First-principles data

Compound; Space group; System; Functional; Remark; Result
ordered Hf0.5Zr1.5C; P-3m1; -; r²SCAN; doubtful: the average over energy may be far from the value at the Fermi level itself, and can even change the other way; N(E) within ~0.4 eV of EF 0.708 states/eV per atom
Sr2PdAuIn4; Amm2; -; HISS; -; N(E) within ~0.4 eV of EF 0.322 states/eV per atom
Fe6Ga2B; P31m; Ge substituting for Ga, 1 in 6; r²SCAN+rVV10; -; "N(E) within ~0.4 eV of EF 0.494 states/eV per atom; near-EF spin polarization -58.65 %; net spin magnetisation per cell 44.3 μB; maximum local spin moment 2.715 μB"
YSc2Al; P4/mmm; hafnium-for-yttrium substitution, sublattice concentration 1/8; GGA-PBEsol; -; N(E) within ~0.4 eV of EF 1.170 states/eV per atom
Mg4Pd6SnPb; C2/m; -; r²SCAN; -; "N(E) within ~0.4 eV of EF 0.346 states/eV per atom; VRH shear modulus G 34.83 GPa; Young's modulus (Voigt–Reuss–Hill average) 94.63 GPa; excess enthalpy over a mechanical mixture of P-3m1 Mg2Pd3Sn and P-3m1 Mg2Pd3Pb -0.224 meV atom⁻¹; Poisson's ratio (Voigt–Reuss–Hill average) 0.359; polycrystalline longitudinal elastic wave velocity vl 4.241 km/s"
ordered Mg1.5Zn1.5PdAu2; Imm2; -; GGA-PBEsol; -; "N(E) within ~0.4 eV of EF 0.292 states/eV per atom; VRH shear modulus G 24.57 GPa; Young's modulus (Voigt–Reuss–Hill average) 69.03 GPa; largest normal-mode wavenumber at the simulation cell's Brillouin-zone center 279.9 cm-1; Poisson's ratio (Voigt–Reuss–Hill average) 0.405; polycrystalline longitudinal elastic wave velocity vl 3.695 km/s"
Hf8C4N; R-3m; Si substituting for C (site 1 of 2), 1 in 8; GGA-PBEsol; -; N(E) within ~0.4 eV of EF 0.374 states/eV per atom
Zr7CN6; C2/m; neutral nitrogen-site vacancy (site 1 of 3), calculated in a cell of 42 atoms; HSE; -; N(E) within ~0.4 eV of EF 0.271 states/eV per atom
ScAuGa; P63/mmc; neutral gold-on-gallium antisite, calculated in a cell of 36 atoms; GGA-PBEsol; -; N(E) within ~0.4 eV of EF 0.572 states/eV per atom
Ca2Ni3ZnSi4; C222; Fe substituting for Ni (4-fold site), 1 in 9; LDA; -; "N(E) within ~0.4 eV of EF 0.488 states/eV per atom; near-EF spin polarization -5.44 %; maximum local spin moment 1.508 μB"
Zr3CN2; P-6m2; neutral interstitial carbon, calculated in a cell of 36 atoms; HSE; -; N(E) within ~0.4 eV of EF 0.223 states/eV per atom
YAl; Pm-3m; neutral aluminum-on-yttrium antisite, calculated in a cell of 32 atoms; vdW-DF-cx; -; N(E) within ~0.4 eV of EF 0.472 states/eV per atom
Fe18ReGe17; P-62m; -; rSCAN; -; "N(E) within ~0.4 eV of EF 0.560 states/eV per atom; near-EF spin polarization -13.40 %; maximum local spin moment 2.361 μB"
Be2Ru; P63/mmc; neutral beryllium-site vacancy (site 2 of 2), calculated in a cell of 36 atoms; GGA-PBEsol; -; N(E) within ~0.4 eV of EF 0.625 states/eV per atom
TiMo3Te8; Pmm2; bismuth-for-tellurium substitution (site 3 of 4), sublattice concentration 1/16; LDA; -; N(E) within ~0.4 eV of EF 0.455 states/eV per atom
YCu3Al2; P6/mmm; neutral nitrogen interstitial, calculated in a cell of 36 atoms; LDA; -; N(E) within ~0.4 eV of EF 0.422 states/eV per atom
1T-hafnium(IV) telluride; -; tantalum-for-hafnium substitution, sublattice concentration 1/9; HSE06+D3(BJ); -; N(E) within ~0.4 eV of EF 0.238 states/eV per atom
Ca2PtPd3Al4; P-4m2; neutral carbon interstitial, calculated in a cell of 30 atoms; r²SCAN; -; N(E) within ~0.4 eV of EF 0.417 states/eV per atom
Ba3RuN3; P63/m; neutral nitrogen-site vacancy, calculated in a cell of 28 atoms; SOGGA; -; N(E) within ~0.4 eV of EF 0.691 states/eV per atom
Ru5CoAl6; P4/mmm; -; HSE; -; N(E) within ~0.4 eV of EF 0.505 states/eV per atom
Sc3P; Pnma; neutral P vacancy, 32-atom cell; HSE; -; N(E) within ~0.4 eV of EF 0.603 states/eV per atom
Ba2Ru7O18; P-1; tin-for-ruthenium substitution (site 4 of 4), sublattice concentration 1/7; r²SCAN; doubtful; "N(E) within ~0.4 eV of EF 0.281 states/eV per atom; maximum local spin moment 1.422 μB"
LaAg5; F-43m; neutral La vacancy, 24-atom cell; r²SCAN; -; N(E) within ~0.4 eV of EF 0.469 states/eV per atom
MgRuIrGe; F-43m; -; M11-L; -; N(E) within ~0.4 eV of EF 0.312 states/eV per atom